With r²SCAN, we obtain for orthorhombic Hf$_2$OZr (Cmmm, no. 65) an electrical resistivity at 300 K of 24.4 μΩ cm. Calculations on La2CdSi2 (P4/mbm) with r²SCAN yield an electrical resistivity at 300 K of 72.8 μΩ cm. Calculations on orthorhombic InNZr$_3$ (Cmcm, no. 63) with r²SCAN yield an electrical resistivity at 300 K of 33.3 μΩ cm. With r²SCAN, we obtain for orthorhombic Hf$_3$OZn (Cmcm, no. 63) an electrical resistivity at 300 K of 45.9 μΩ cm. With r²SCAN, we obtain for hexagonal CuLaSi (P6$_3$/mmc, no. 194) an electrical resistivity at 300 K of 49.1 μΩ cm. With r²SCAN, we obtain for tetragonal Ge$_2$Ir$_2$Th (P4/nmm, no. 129) an electrical resistivity at 300 K of 69.0 μΩ cm. Calculations on orthorhombic Ba$_4$Cd$_3$Na (Pmmm, no. 47) with r²SCAN yield an electrical resistivity at 300 K of 55.3 μΩ cm. Calculations on Pd5B2 (C2/c) with r²SCAN yield an electrical resistivity at 300 K of 19.2 μΩ cm. Measurements on it find a resistivity of 26 μΩ cm (293 K). With r²SCAN, we obtain for cubic CuGaLi$_2$ (F$\bar{4}$3m, no. 216) an electrical resistivity at 300 K of 7.0 μΩ cm. With GGA-PBEsol, we obtain for orthorhombic B$_3$Hf$_2$ (Cmcm, no. 63) an electrical resistivity at 300 K of 17.1 μΩ cm. With GGA-PBEsol, we obtain for rock-salt HoSe (Fm-3m) an electrical resistivity at 300 K of 26.9 μΩ cm. With r²SCAN, we obtain for Li2In5 (P4/mbm) an electrical resistivity at 300 K of 20.4 μΩ cm. Calculations on Ti4NbC4 (C2/m) with GGA-PBEsol yield an electrical resistivity at 300 K of 18.8 μΩ cm. With r²SCAN, we obtain for MgCuAl2 (Cmcm) an electrical resistivity at 300 K of 6.3 μΩ cm. Calculations on orthorhombic HoPt$_2$Si (Pnma, no. 62) with r²SCAN yield an electrical resistivity at 300 K of 62.6 μΩ cm. With r²SCAN, we obtain for orthorhombic BCV$_2$ (Cmcm, no. 63) an electrical resistivity at 300 K of 32.1 μΩ cm.